DFT results

Crystal  Space group  Functional  Volumetric mass density [g/cm³]  Average nearest-neighbor distance [Å]  Unit-cell edge length a [Å]  Unit-cell edge length c [Å]  ⟨dNN⟩ (Sb site, 4-fold coordination) [Å]
ordered AlP₀.₆Sb₀.₄  R3m, #160  DFT-PBE  3.217  2.444  4.090  50.38  2.616